Calculated properties

Task: estimate the HSE06 ΔSCF on r²SCAN+rVV10 geometries result for a surface Si atom (bonded to O and 2 C, and to F of the adsorbate; 1.5 Å below the adsorbate-free surface's top heavy atom) beside reacted XeF2 (split into Xe (with no bond to the surface), F (on Si) and CH3F (with CH3 from the slab, with no bond to the surface)) on α-cristobalite SiO2 (101) with a trimethylsiloxy grafting density of 2.4 nm⁻² and a surface OH density of 2.4 nm⁻² (adsorbed at a surface density of 0.61 × 10¹⁴ per cm²) (remark: its lab check passed, but had no case like this; one of several forms of this termination; other products may be lower).
Answer: core-level Si 2p3/2 binding energy (from the vacuum level of the adsorbate-free surface, calibrated to one measured line) 106.94 eV and core-level Si 2p3/2 binding-energy shift (relative to the substrate's own line) -0.92 eV

Q: What does r²SCAN ΔSCF on r²SCAN+rVV10 geometries give for a surface Si atom (bonded to 3 Si, and to C of the adsorbate; 0.3 Å below the adsorbate-free surface's top heavy atom; one of 4 alike) beside intact adsorbed benzene on clean Si(100)-p(2×2) surface with asymmetric dimers (adsorbed at a surface density of 0.85 × 10¹⁴ per cm²)?
A: The core-level Si 2p3/2 binding energy (from the vacuum level of the adsorbate-free surface, calibrated to one measured line) is 104.24 eV, the core-level Si 2p3/2 binding-energy shift (relative to the substrate's own line) is -0.01 eV, the initial-state part of the Si 2p3/2 shift (relative to the substrate's own line) is -0.12 eV and the final-state (screening) part of the Si 2p3/2 shift (relative to the substrate's own line) is 0.11 eV.

Task: estimate the PBEsol ΔSCF on r²SCAN+rVV10 geometries result for a Si atom (in Cl4Si2; bonded to 2 Cl and Si, and to Si of the surface) of reacted Si2Cl6 (split into Cl4Si2 (on Ni and Si) and 2 × Cl (on Si)) on bare Pnma-NiSi(010) (shortest cell edge along b) (adsorbed at a surface density of 0.89 × 10¹⁴ per cm²) (remark: its lab check passed, but had no case like this; the thin slab distorts; the surface is metastable, as it has a lower form; other products may be lower).
Answer: core-level Si 2p3/2 binding energy (from the Fermi level, calibrated to one measured line) 100.94 eV and core-level Si 2p3/2 binding-energy shift (relative to the substrate's own line) 1.17 eV

Task: estimate the r²SCAN ΔSCF on r²SCAN+rVV10 geometries result for a surface Si atom (bonded to 3 Co, and to N of the adsorbate; 0.2 Å above the adsorbate-free surface's top heavy atom) beside intact adsorbed NH on (111)-oriented CoSi2 with a bare surface ending in the atomic planes Si, Co, Si (adsorbed at a surface density of 0.91 × 10¹⁴ per cm²) (remark: its lab check passed, but had no case like this; a bond of the surface opens).
Answer: core-level Si 2p3/2 binding energy (from the Fermi level, calibrated to one measured line) 99.48 eV, core-level Si 2p3/2 binding-energy shift (relative to the substrate's own line) 0.09 eV, initial-state part of the Si 2p3/2 shift (relative to the substrate's own line) 0.29 eV and final-state (screening) part of the Si 2p3/2 shift (relative to the substrate's own line) -0.20 eV

Q: What does r²SCAN ΔSCF on r²SCAN+rVV10 geometries give for a surface Si atom (bonded to Si and 3 Ge; 1.3 Å below the surface's top heavy atom) of H:Si0.5Ge0.5(100)-(2×1) with both atoms of every dimer singly H-terminated (remark: one random arrangement of the alloy)?
A: The core-level Si 2p3/2 binding energy (from the vacuum level, calibrated to one measured line) is 103.95 eV, the core-level Si 2p3/2 binding-energy shift (relative to the substrate's own line) is -0.01 eV, the initial-state part of the Si 2p3/2 shift (relative to the substrate's own line) is -0.05 eV and the final-state (screening) part of the Si 2p3/2 shift (relative to the substrate's own line) is 0.04 eV.

Q: What does PBEsol ΔSCF on r²SCAN+rVV10 geometries give for a surface Si atom (bonded to 3 N, and to C of the adsorbate; 0.2 Å below the adsorbate-free surface's top heavy atom) beside intact adsorbed AlMe2Cl on adsorbate-free β-Si3N4(0001) (adsorbed at a surface density of 0.67 × 10¹⁴ per cm²) (remark: its lab check passed, but had no case like this; the surface is metastable, as it has a lower form; at best metastable, as a reacted form is lower)?
A: The core-level Si 2p3/2 binding energy (from the vacuum level of the adsorbate-free surface, calibrated to one measured line) is 106.43 eV and the core-level Si 2p3/2 binding-energy shift (relative to the substrate's own line) is -0.30 eV.